Calculated properties

Within GGA-PBEsol, the Al vacancy (V(Al)) in CuAl [C2/m] (lattice parameter β = 125 deg) (remark: the same calculation in r2SCAN missed its lab check on diffusion in compounds; its lowest form is Cu vacancy plus Cu on Al's site) is found to have an energy barrier for migration in the a direction, E_m of 1.13 eV, a total activation enthalpy of diffusion along [100], ΔH_f + ΔH_m, at stoichiometry and 300 °C of 1.92 eV, a migration barrier along the a axis relative to the lowest metastable state on the path of 0.90 eV, a migration barrier along b of 0.93 eV, an activation energy for diffusion along b (formation + migration), stoichiometric crystal at 300 °C of 1.71 eV and a b-direction migration barrier E_m (reference: lowest metastable intermediate on the path) of 0.69 eV. Within HSE, Cu migration by the interstitial mechanism in anatase TiO2 [I41/amd] (path: the lowest for long-range travel, charge +2) (remark: not checked against measurements) is found to have a migration barrier of 0.96 eV and a migration volume ΔV_m = ∂E_m/∂P of 1.3 Å^3. Sn migration by the interstitial mechanism in ZrN [Fm-3m] was studied in PBEsol on r2SCAN geometries (remark: not checked against measurements), where its 3D migration barrier equals 3.01 eV, its formation energy of the highest transition state for Sn migration, referenced to bulk Sn equals 15.33 eV, its true interstitial energy above the ground-state configuration on a host lattice site equals 2.64 eV and its diffusion barrier between interstitial sites, excluding paths that rest on a host atom's site equals 0.39 eV. Within RPBE, a Ni self-interstitial (Ni(i)) in Ni2Al3 [P-3m1] (remark: the same calculation in r2SCAN missed its lab check on diffusion in compounds) is found to have a migration barrier perpendicular to the c axis of 2.30 eV and a basal-plane diffusion activation energy Q, E_f + E_m, stoichiometric composition at 300 °C of 2.82 eV. Si diffusion via vacancies in TaSi2 (tantalum disilicide) [P6_222] (self-diffusion) was studied in r²SCAN (remark: not checked against measurements; activation energies built on it missed their lab check), where its migration energy in the (001) plane equals 0.68 eV and its upper-bound activation energy for migration in three dimensions equals 0.91 eV. the Si vacancy on Si-terminated W5Si3-type W5Si3(101) (lowest-energy surface reconstruction found within the (1×1) cell) was studied in GGA-PBEsol (remark: the same calculation in r2SCAN missed its lab check on pure metals' adatoms; a lower form of the defect may exist), where its E_m (∥ [-1-11]) equals 1.98 eV and its ΔE_f + ΔE_m for diffusive transport along [-1-11], stoichiometric crystal at 300 °C equals 2.57 eV. Within optB86b-vdW on r2SCAN geometries, Na hopping between interstitial positions in WSi2 (tungsten disilicide) [I4/mmm] (remark: not checked against measurements) is found to have a migration energy in the (001) plane of 2.13 eV and an upper-bound activation energy for migration in three dimensions of 3.36 eV. diffusion of the interstitial H along the Σ5 (310)[001] symmetric tilt grain boundary in diamond-cubic Si (charge +1) was studied in HSE (remark: not checked against measurements; no finite-size charge correction), where its activation energy for migration along [001] equals 0.82 eV, its activation energy for migration along [1-30] equals 0.79 eV and its minimum migration barrier over directions, relative to the bulk value equals 0.29 eV. Within GGA-PBEsol, the Si vacancy on the Si/Ti-terminated (010) surface of FeB-type TiSi (unreconstructed) (remark: the same calculation in r2SCAN missed its lab check on pure metals' adatoms; this ideal face wouldn't be stable in equilibrium) is found to have an E_m (∥ [001]) of 2.36 eV, a ΔE_f + ΔE_m for diffusive transport along [001], stoichiometric crystal at 300 °C of 3.73 eV, a diffusion barrier E_m perpendicular to [001] of 1.14 eV and a diffusion activation energy normal to [001], including the defect formation energy, for the stoichiometric crystal at 300 °C of 2.51 eV. Au hopping between interstitial positions in GaN (gallium nitride) (path: the lowest for long-range travel within one plane, charge +1) was studied in HSE (remark: not checked against measurements), where its migration barrier equals 1.02 eV, its migration volume ΔV_m = ∂E_m/∂P equals 1.2 Å^3, its slope of migration energy vs. tensile biaxial strain in the (001) plane equals -165 meV/%, its (∂E_m/∂ε)_min over orientations, uniaxial stress along [100], tension positive equals -107 meV/% and its maximum strain derivative of the migration barrier over orientations, uniaxial stress along [100] (tensile strain positive) equals 40 meV/%. Within r²SCAN, Co hopping between interstitial positions in Zr (zirconium) [P6_3/mmc] (remark: not checked against measurements; a lower path may be missing; activation energies built on it missed their lab check) is found to have an E_m along [001] of 0.31 eV and a 3D migration barrier of 0.33 eV. Within PBEsol on r2SCAN geometries, Ta hopping between interstitial positions in TiN (titanium nitride) [Fm-3m] (remark: not checked against measurements; a lower path may be missing) is found to have a 3D migration barrier of 2.66 eV and a formation energy of the highest transition state for Ta migration, referenced to bulk Ta of 12.71 eV.